{"formula": "Ba3ZnO4(010) surface", "sg": "Pmm2", "xc": "r2SCAN", "surface energy [J/m2]": 0.47}
{"formula": "RuGe2", "sg": "C2/m", "xc": "HSE06", "computed E_gap [eV]": 0.13}
{"formula": "WMoO6", "sg": "P2_1/c", "xc": "r²SCAN+rVV10", "K_0 [GPa]": 73}
{"formula": "ThCu2As2", "sg": "P-3m1", "case": "(01-11) surface, slab: large", "xc": "RPBE", "RPBE ΔE_ads(*H) [eV]": 0.93}
{"formula": "Fe2NiSb2", "sg": "C2/m", "xc": "r2SCAN", "computed E_gap [eV]": 0.00}
{"formula": "Cu3O2(O2)", "sg": "P21/c", "xc": "r²SCAN+U+rVV10", "formation energy from the elements [eV/atom]": -0.60}
{"formula": "Sr3Po2Br2", "sg": "R-3m", "case": "Rb incorporated on the Sr sublattice", "xc": "r²SCAN+rVV10, against HSE06's band edges", "acceptor ionisation energy (E_A − E_V) [eV]": 0.60, "energy separation between the deepest defect level and the nearest band edge [eV]": 0.60, "acceptor-related emission peak energy [eV]": 1.86, "classical capture barrier height in the configuration coordinate diagram [eV]": 1.92}
{"formula": "MgNiRhIn", "sg": "F-43m", "xc": "r2SCAN", "formation energy from the elements [eV/atom]": -0.38}
{"formula": "ZnAl2SiN4", "sg": "Pmn21", "case": "N vacancy", "xc": "the study of a defect in DD-RSH-CAM (with r²SCAN's lattice and size correction)", "anion vacancy donor level below the conduction band minimum (DD-RSH-CAM) [eV]": 1.41, "defect acceptor level above the VBM (DD-RSH-CAM) [eV]": 4.98, "deepest defect level from the nearest band edge (DD-RSH-CAM) [eV]": 1.54}
{"formula": "CsScTeSe", "sg": "P2_1/m", "xc": "r²SCAN+rVV10", "ρ [g/cm^3]": 4.97, "energy above the convex hull of competing phases [meV per atom]": 10, "cohesive energy of the solid [eV/atom]": 4.20}
{"formula": "Ni6Pt", "sg": "C2/m", "xc": "r2SCAN", "cell volume per atom [Å³ per atom]": 11.4}
{"formula": "Ge4Se3S", "sg": "Pmn2_1", "xc": "HSE06", "HSE06 hole complexity factor": 4.6, "m_h* in the lightest direction (HSE06) [mₑ]": 0.21, "HSE06 hole effective mass along the heaviest direction [mₑ]": 3.53, "minimum vertical separation between the two highest valence bands near the VBM (HSE06) [eV]": 0.00, "assured p-type complexity factor at the HSE06 level": 4.6, "assured valence-band density of states effective mass at the HSE06 level [mₑ]": 1.13}
{"formula": "TiTaAl2(112) surface", "sg": "I4/mmm", "xc": "PBEsol", "surface energy [J/m2]": 2.03}
{"formula": "CaY4Mg3Al4Hf4O24", "sg": "I-4", "xc": "r2SCAN", "net magnetic moment μ [μB per atom]": 0.00}
{"formula": "Ga2Se5", "sg": "C2/m", "xc": "rev-vdW-DF2", "cell volume per atom [Å³ per atom]": 24.9}
{"formula": "Hf8TaTlGa2C6Bi2", "sg": "R-3m", "xc": "r²SCAN+rVV10", "cell volume per atom [Å³ per atom]": 16.7}
{"formula": "CuC2N3 (copper(I) dicyanamide)", "sg": "Cmcm", "xc": "DD-r²SCANH with spin-orbit coupling", "minimum direct energy gap less the fundamental gap with the dielectric-dependent hybrid DD-r²SCANH [eV]": 0.16}
{"formula": "SrSc7As4S4", "sg": "Pmmm", "xc": "r2SCAN", "surface energy γ of the lowest-energy face in its most stable termination [J/m2]": 0.54, "electron work function for the energetically most favorable surface orientation and termination [eV]": 1.76}
{"formula": "Lu15AgTi16O56", "sg": "C2/m", "xc": "HSE06", "computed E_gap [eV]": 1.98}
{"formula": "Be2GeSiAs4", "sg": "Pc", "xc": "HSE06", "computed E_gap [eV]": 1.06}
{"formula": "Cs2InRhTe2Se2", "sg": "R-3m", "xc": "HSE06", "computed E_gap [eV]": 1.06}
{"formula": "Zn2SiSe4", "sg": "I-42m", "xc": "HSE06", "net magnetic moment μ [μB per atom]": 0.00}
{"formula": "Mg3Ni2(321) surface", "sg": "P4_132", "case": "non-spin-polarized", "xc": "r2SCAN", "surface energy [J/m2]": 1.16}
{"formula": "Co2HfGe", "sg": "Fm-3m", "case": "double counting: fixed, kelvin: 600", "xc": "r²SCAN+DMFT at 600 K with a fixed double counting", "magnetic-ion contribution to the states at the poorer edge of the DMFT gap (0 if there is no gap or a wide band sets it) [%]": 0.00}
{"formula": "NbMo5Si2", "sg": "P-4m2", "case": "interstitial H", "xc": "r2SCAN", "binding energy of a single interstitial H atom [eV]": -0.78, "volume change on inserting one H atom [Å^3]": 3.7, "Δμ_tot of the cell upon incorporation of a single H atom [Bohr magnetons]": 0.00}
{"formula": "Sr2MgHfO5", "sg": "Ima2", "xc": "HSEsol", "computed E_gap [eV]": 5.20}
{"formula": "La4Zn2TaVO12", "sg": "P-1", "xc": "r²SCAN+U", "remark": "the magnetic order is undecided", "largest local moment [Bohr magnetons]": 1.50, "saturation magnetization [T]": 0.09, "energy change from FM to the most stable non-FM ordering [meV per magnetic atom]": 0.0}
{"formula": "Mg3V2O8 (magnesium orthovanadate)", "sg": "I-4", "xc": "r²SCAN+U", "ρ [g/cm^3]": 3.40, "energy above the convex hull of competing phases [meV per atom]": 19, "experiment": "Mg3V2O8 (orthorhombic, Cmce): density 3.473 g/cm³ (calculated crystallographic density)"}
{"formula": "BiInTe2", "sg": "Fd-3m", "xc": "r²SCAN+rVV10", "ρ [g/cm^3]": 7.32, "energy above the convex hull of competing phases [meV per atom]": 45, "cohesive energy of the solid [eV/atom]": 2.84, "N(E_F) [per eV per atom]": 0.01}
{"formula": "Li2CuAl3Ge6N12", "sg": "Pc", "xc": "HSE06", "computed electronic band gap E_g with SOC included [eV]": 2.81}
{"formula": "Sc2Zr3S9", "sg": "C2/m", "xc": "r2SCAN", "shear modulus [GPa]": 25, "Young's modulus [GPa]": 64}
{"formula": "Cs3InO3", "sg": "C2/m", "case": "(11-1) surface", "xc": "the study of a molecule's splitting in DFT (r²SCAN, on a path from the gas that only a learned potential relaxed)", "remark": "on (11−1)", "kinetic barrier to dissociative adsorption of H2 gas with the r2SCAN meta-GGA [eV]": 0}